crystal	symmetry	theory	Fermi-level density of states [per eV per atom]
intermetallic LaYIrZn	F-43m	DFT-r2SCAN	0.49
Sc4BBr6	Pbam	r²SCAN+rVV10	0.32
Pt4Cu3Zn	I4/mmm	DFT-r2SCAN	0.38
intermetallic Sr2AuZn2	Amm2	DFT-r2SCAN	0.68
HoB12	Fm-3m	DFT-r2SCAN	0.073
MnIr4CuGa2	P4/mmm	DFT-r2SCAN	0.44
intermetallic LaY3Pd12	P4/mmm	DFT-r2SCAN	0.27
intermetallic Ti5VZn2	I4/mmm	DFT-r2SCAN	0.75
CaRhAsO6	P-31c	DFT-r2SCAN	0.16
Lu5Ge3O	P63/mcm	DFT-r2SCAN	0.29
MgIr3B	R-3m	DFT-r2SCAN	0.58
Zr6IrPt	I4/mmm	DFT-r2SCAN	0.80
intermetallic LaPd	Pnma	DFT-r2SCAN	0.64
MoAlSi	P3212	DFT-r2SCAN	0.54
intermetallic VRh6Al	P4/mmm	DFT-r2SCAN	0.67
gallium tin telluride (GaSn5Te6)	C2/m	r²SCAN+rVV10	0.32
hafnium gallium nitride (Hf10Ga6N)	P-31m	DFT-r2SCAN	0.77
intermetallic NbRu6Al5	Cmmm	DFT-r2SCAN	0.69
rubidium oxide (Rb9O2)	P21/m	r²SCAN+rVV10	0.35
Ca2Ir3AuGa4	P-4m2	DFT-r2SCAN	0.37
calcium iridium germanide (CaIr4Ge6)	I-42m	DFT-r2SCAN	0.15
W2NaO2Cl6	Imm2	r²SCAN+U+rVV10	0.072
intermetallic Ta8Nb3	C2/m	DFT-r2SCAN	1.25
intermetallic La2AgZn3	Fmmm	DFT-r2SCAN	0.76
intermetallic Ti2RhPdGa2	P-6m2	DFT-r2SCAN	0.49
intermetallic Au5Bi	Cmmm	DFT-r2SCAN	0.33
silver niobium selenide (AgNb2Se4)	P3m1	r²SCAN+rVV10	0.50
La6RhAg2C	P21/c	DFT-r2SCAN	0.98
intermetallic NbZn13	C2/m	DFT-r2SCAN	0.16
copper gold germanide (Cu6Au2Ge)	P2/m	DFT-r2SCAN	0.29
Ni12ZnSb3	P4/mmm	DFT-r2SCAN	0.63
intermetallic MgIn2Al	P4mm	DFT-r2SCAN	0.40